monoclinic (P21/c) ZrO2 with Al on 6.25% of the cation sites and compensating vacancies on 1.56% of the O sites (clamped to the polar phase's (001) plane at +3% biaxial strain, in its own lowest orientation, one quasi-random Zr30Al2O63 cell) was studied in r2SCAN+rVV10 (remark: not checked against measurements), where its calculated bandgap energy (counting any defect levels) equals 4.2 eV.
Ruddlesden-Popper Sr3Hf2O7 ((001) film at +2% biaxial strain, space group Cmc21) was studied in LDA (remark: not checked against measurements), where its calculated bandgap energy equals 3.9 eV.
wz-Al0.67Sc0.33N with a cation-site Ga concentration of 25% (stress-free, one quasi-random Al20Sc16Ga12N48 cell) was studied in LDA (remark: the same calculation in HSE06 missed its lab check), where its calculated bandgap energy (counting any defect levels) equals 3.2 eV.
Within PBEsol, P21/c ZrO2 co-doped with 3.12% La and 3.12% Al on the cation sublattice, charge-compensated by vacancies on 1.56% of O sites (stress-free, one quasi-random Zr30LaAlO63 cell) (remark: not checked against measurements) is found to have a calculated bandgap energy (counting any defect levels) of 3.4 eV.